r2SCAN gives Ir2 O8 Ru1 V1 [No. 71] (remark: doubtful: the cell and its end members may not have kept one structure) a ΔE_mix vs. Cmmm RuIrO4 and Cmmm VIrO4 of -0.479 meV per atom.